| Crystal | Space group | Method | Remark | Result |
|---|---|---|---|---|
| Hg₂Zn₅S₅Te₂ | No. 160 | GGA-PBEsol | - | calculated Eg 0.00 eV |
| HgMn₃STe₃ | No. 38 | r²SCAN | not the ground state | calculated density 5.325 g/cm³; avg. NN distance rNN 2.601 angstrom; cell length a 4.439 angstrom; b lattice parameter 8.859 angstrom; lattice parameter c 12.37 angstrom; average of the 4 shortest interatomic distances from the Mn site 2.688 angstrom |